Simulation summary

| Crystal | Symmetry | Case | Functional | Remark | Result |
|---|---|---|---|---|---|
| isolated system of one neutral zinc atom and one neutral platinum atom | - | head-on impact, CM-frame energies, lowest electronic state obtained | scalar-relativistic LDA | not checked against measurements | distance of closest approach (at 300 eV) 0.885 Å; distance of closest approach (at 1000 eV) 0.662 Å; distance of closest approach (at 3000 eV) 0.4893 Å |
| amorphous SiO2 surface bearing 4.1 OH groups per nm² | - | tetrakis(tert-butoxo)hafnium adsorbed on a full inhibitor layer of bis(dimethylamino)dimethylsilane (bound by SiMe2(NMe2)2 + H* → SiC4H12N* + C2H7N; 2.1 per nm²), 1.45 nm² supercell | ωB97M-V//r2SCAN+rVV10 | not checked against measurements; crowded by its periodic images; one patch of a glass that a learned potential made; the slab has a lower form | molecular adsorption energy (negative if bound) -1.08 eV |
| gaseous FeCpH(CO) | - | name: carbonyl(cyclopentadienyl)hydridoiron | binary-encounter-Bethe (BEB) theory on Hartree-Fock orbitals with an ωB97M-V threshold | not checked against measurements; Hartree-Fock's electronic state may differ from DFT's | total electron-impact ionization cross section at 8 eV 0.0138 Å²; total electron-impact ionization cross section at 10 eV 0.365 Å²; total electron-impact ionization cross section at 12 eV 1.19 Å²; total electron-impact ionization cross section at 15 eV 2.52 Å²; total electron-impact ionization cross section at 20 eV 5.36 Å²; total electron-impact ionization cross section at 30 eV 10.2 Å² |
| bare NiAl (110) substrate | - | C atom (bonded to 2 H and 2 C) of intact adsorbed EtCOOH, coverage 1.08 × 10¹⁴ cm⁻² | r2SCAN+rVV10 | - | shortest bond length C-H 1.09 Å; longest bond length C-H 1.10 Å; shortest bond length C-C 1.49 Å; longest bond length C-C 1.52 Å; height above the adsorbate-free surface's top heavy atom 4.5 Å |
| PbNiLu | P-62m, no. 189 | r²SCAN geometry | LAK + Boltzmann transport with a constant relaxation time | the same calculation in r2SCAN missed its lab check on Hall coefficients for a constant mean free path; so anisotropic that a polycrystal's value can lie far from the mean | ordinary weak-field Hall coefficient at 295 K (negative if electron-like) (field along a) 2.99 ×10⁻¹⁰ m³/C; ordinary weak-field Hall coefficient at 295 K (negative if electron-like) (field along c) 52.7 ×10⁻¹⁰ m³/C; ordinary weak-field Hall coefficient at 295 K (negative if electron-like) (averaged over directions) 19.6 ×10⁻¹⁰ m³/C |
| aqueous cleavage of the Si-O bond of Si(OSiH3)F2-OSiH3 (a cluster model of SiO2) by water (helped by NH4⁺) | - | 1 M etchant, 3 more waters treated explicitly, associative channel | PBE0-D3(BJ)/SMD//B3LYP-D4 | this method missed its lab check; the change with temperature is unreliable | log10 of the Eyring rate per bond in s⁻¹ (80 °C, 1 mol/L of etchant) 2.5 |
| the reaction CH3C(CH2)CH2* → tmm* + H* on Ru(10-11) | - | tmm: trimethylenemethane | harmonic transition-state theory on rev-vdW-DF2 | this method missed its lab check on barriers | log10 of the forward rate constant in s⁻¹ (200 °C) 8.9; log10 of the forward rate constant in s⁻¹ (300 °C) 9.6; log10 of the forward rate constant in s⁻¹ (400 °C) 10.1; log10 of the backward rate constant in s⁻¹ (300 °C, per site at unit coverages) 5.9 |
| bare W(110) slab | - | reaction Et2S → C2H5S* + C2H5* (Et2S = diethyl sulfide), 1.13 nm² supercell | r2SCAN+rVV10 | this method missed its lab check on barriers | activation barrier (from the adsorbed state) 0.78 eV; transition-state energy (relative to the separated reactants) -1.71 eV |
| β-Si3N4(0001) with 6.0 NH2 and 6.0 NH per nm² | - | adsorbed product of the step N-H* + N-SiH3* → (N)2SiH2* + H2 (earlier: SiH3(NiPr2) binds at N-H and loses NiPr2 as HNiPr2), coverage 0.67 per nm² | r2SCAN on r2SCAN+rVV10 geometries | the product may have lower forms | shift of the vacuum level by the adsorbate (relative to the adsorbate-free surface) 0.25 eV |
| Ir(111) surface with a 1/4 ML (2×2) oxygen overlayer in fcc hollow sites | - | O atom (bonded to C; one of 4 alike) of intact adsorbed Mo(CO)6, coverage 0.98 × 10¹⁴ cm⁻² | r2SCAN ΔSCF on r2SCAN+rVV10 geometries | its lab check passed, but had no case like this; partly dissociated, with a bond stretched by over 18%; at best metastable, as a reacted form is lower; a bond of the surface opens | core-level O 1s binding energy (from the Fermi level, calibrated to one measured line) 532.57 eV |
| monolayer MoS2, after adsorbing 1.4 F per nm² | - | 1.40 nm² cell | HSE06//r2SCAN+rVV10 | - | highest occupied level of the slab (relative to vacuum) -6.59 eV; lowest unoccupied level of the slab (relative to vacuum) -4.55 eV |
| Pd2BaAs2 | P4/mmm, no. 123 | r²SCAN geometry | r2SCAN + Boltzmann transport with a constant mean free path | this method missed its lab check | ordinary weak-field Hall coefficient at 295 K (negative if electron-like) (field along a) 2.21 ×10⁻¹⁰ m³/C; ordinary weak-field Hall coefficient at 295 K (negative if electron-like) (field along c) -0.191 ×10⁻¹⁰ m³/C; ordinary weak-field Hall coefficient at 295 K (negative if electron-like) (averaged over directions) 1.41 ×10⁻¹⁰ m³/C |